Computed values

Formula	Space group	Case	Functional	net spin magnetization integrated over the cell [μ_B]	Largest atomic spin magnetic moment [μ_B]
In3S6Sc	R3	As-for-S substitution (As_{S}) (site 2 of 2), 1 in 18	vdW-DF-cx	0.995	0.285